Computed values

crystal  space group  method  result
Ac₂AlVO₆  C2/m, #12  r2SCAN+U  b-axis electron effective mass 1.3 mₑ; electron effective mass along the c axis 1.3 mₑ
Tl₂Pb₂Ge₂O₇  P-3m1, #164  r2SCAN  ab-plane effective electron mass 0.45 mₑ; electron effective mass along the c axis 0.60 mₑ
Ba₂CeSbO₆  C2/m, #12  r2SCAN+U  conduction-band effective mass 7° off the bc-plane normal 2.0 mₑ; electron effective mass along a direction 7° from [001] 3.3 mₑ; b-axis electron effective mass 3.5 mₑ
Tl2HgSnI4  C2/m  r2SCAN+rVV10  conduction-band effective mass at 8° from the a axis 0.28 mₑ; b-axis electron effective mass 0.31 mₑ; electron effective mass me* at 8° from the (001) normal 0.36 mₑ
Tl₂HgI₂F₂  C2/m, #12  r2SCAN+rVV10  b-axis electron effective mass 0.77 mₑ; electron effective mass me* at 12° from the (001) normal 3.6 mₑ; conduction-band effective mass at 12° from the a axis 4.5 mₑ
SiH₂S  Pmmn, #59  r2SCAN+rVV10  electron effective mass along the c axis 0.36 mₑ; me* along a 0.83 mₑ; b-axis electron effective mass 1.7 mₑ
strontium tellurate  C2/c, #15  r2SCAN  electron effective mass along the c axis 0.40 mₑ; b-axis electron effective mass 0.47 mₑ; effective mass of electrons normal to the (100) plane 0.63 mₑ
Tl₃Pu₂SbSe₆  C2/m, #12  r2SCAN+rVV10  conduction-band effective mass at 10° from the a axis 3.5 mₑ; electron effective mass me* at 10° from the (001) normal 11 mₑ; b-axis electron effective mass 16 mₑ
SrDyAgSe₃  P2₁/m, #11  r2SCAN+rVV10  b-axis electron effective mass 0.31 mₑ; conduction-band effective mass at 5° from the a axis 0.33 mₑ; electron effective mass me* at 5° from the (001) normal 2.0 mₑ
RbTlIrCl₆  P312, #149  r2SCAN+rVV10  electron effective mass along the c axis 33 mₑ
C9H14BrNO  Cc  r2SCAN+rVV10  b-axis electron effective mass 2.3 mₑ; me* at 5° from [10−1] 3.7 mₑ; me* at 23° from [101] 12 mₑ
Hg(PF₆)Cl  C2, #5  r2SCAN+rVV10  electron effective mass along the c axis 0.20 mₑ; b-axis electron effective mass 1.2 mₑ; effective mass of electrons normal to the (100) plane 1.7 mₑ
YHBr₂  R3m, #160  r2SCAN+rVV10  ab-plane effective electron mass 1.7 mₑ; electron effective mass along the c axis 0.88 mₑ
C₁₉H₁₆N₂O₂  P-1, #2  r2SCAN+rVV10  conduction-band effective mass at 3° from the a axis 5.9 mₑ; electron effective mass me* at 23° from the (001) normal 43 mₑ
Tl₄HfS₄  P-1, #2  r2SCAN+rVV10  electron effective mass along a direction 11° from [001] 0.47 mₑ; me* at 15° from [1−10] 0.62 mₑ; conduction-band effective mass 29° off the bc-plane normal 2.4 mₑ
vanadium antimonate  I4₁md, #109  r2SCAN  ab-plane effective electron mass 0.42 mₑ; electron effective mass along the c axis 0.33 mₑ
Sr2NpSe4  Pbam  r2SCAN+rVV10  electron effective mass along the c axis 4.4 mₑ; me* along a 21 mₑ
RbLi₆(BO₃)₂F  Pnma, #62  r2SCAN  b-axis electron effective mass 0.56 mₑ; me* along a 0.65 mₑ; electron effective mass along the c axis 0.70 mₑ
K₂NaErBr₆  P2₁/c, #14  r2SCAN+rVV10  b-axis electron effective mass 5.0 mₑ; electron effective mass along a direction 4° from [001] 8.7 mₑ; conduction-band effective mass 4° off the bc-plane normal 10 mₑ
calcium thioaluminate  Cccm, #66  r2SCAN  b-axis electron effective mass 0.59 mₑ; me* along a 0.61 mₑ; electron effective mass along the c axis 2.2 mₑ
Na₂NdPmTe₄  P2/m, #10  r2SCAN+rVV10  electron effective mass me* at 4° from the (001) normal 0.58 mₑ; conduction-band effective mass normal to that direction 0.40 mₑ
C₂₂H₃₂N₂NiO₁₀  P1, #1  r2SCAN+rVV10  me* along a 13 mₑ
SrMnB2O5  Pbca  r2SCAN+U  electron effective mass along the c axis 0.47 mₑ; me* along a 0.50 mₑ; b-axis electron effective mass 0.60 mₑ
LiCaLaS3  Pnma  r2SCAN  b-axis electron effective mass 0.60 mₑ; me* along a 1.2 mₑ; electron effective mass along the c axis 1.4 mₑ
C12H14N6O  Cc  r2SCAN+rVV10  me* at 3° from [101] 5.7 mₑ; b-axis electron effective mass 9.2 mₑ; electron effective mass along a direction 22° from [001] 12 mₑ
RbAlSiO4  P63  r2SCAN  ab-plane effective electron mass 0.47 mₑ; electron effective mass along the c axis 0.49 mₑ
Ba4GaSbO8  Cmmm  r2SCAN  me* along a 0.44 mₑ; b-axis electron effective mass 0.45 mₑ; electron effective mass along the c axis 0.45 mₑ
Sn₄TeS₃  Pm, #6  r2SCAN+rVV10  conduction-band effective mass 10° off the bc-plane normal 0.26 mₑ; electron effective mass along a direction 10° from [001] 0.76 mₑ; b-axis electron effective mass 0.99 mₑ
AuIrF₆  P-1, #2  r2SCAN+rVV10  me* at 10° from [01−1] 3.8 mₑ; me* at 14° from [1−1−1] 4.6 mₑ; conduction-band effective mass at 7° from the a axis 7.7 mₑ
RaZnPH  P3m1, #156  r2SCAN  ab-plane effective electron mass 0.15 mₑ; electron effective mass along the c axis 2.2 mₑ
C10H8Cl4O6Pb  C2/c  r2SCAN+rVV10  b-axis electron effective mass 2.6 mₑ; conduction-band effective mass at 11° from the a axis 3.6 mₑ; electron effective mass me* at 11° from the (001) normal 18 mₑ
C4H3Cl2NS  P21/c  r2SCAN+rVV10  electron effective mass me* at 5° from the (001) normal 0.95 mₑ; conduction-band effective mass at 5° from the a axis 2.9 mₑ